Calculated properties

Task: estimate the DFT (r2SCAN) result for Au dissolved in Mo at 750 K.
Answer: free energy of solute segregation to grain boundaries -1.237 eV, solute segregation energy at the strongest trapping site -1.589 eV and volume change per dissolved impurity atom 1.527 Å3

Task: estimate the DFT (r2SCAN) result for In in Ru at 400 K.
Answer: free energy of solute segregation to grain boundaries -0.810 eV, solute segregation energy at the strongest trapping site -1.015 eV and volume change per dissolved impurity atom 5.855 Å3

Q: What does DFT (r2SCAN) give for Cu dissolved in Pd at 750 K?
A: The free energy of solute segregation to grain boundaries is -0.080 eV, the solute segregation energy at the strongest trapping site is -0.160 eV and the volume change per dissolved impurity atom is -3.011 Å3.

Task: estimate the DFT (r2SCAN) result for Os in Ta at 700 K.
Answer: free energy of solute segregation to grain boundaries -0.171 eV, solute segregation energy at the strongest trapping site -0.063 eV and volume change per dissolved impurity atom -5.485 Å3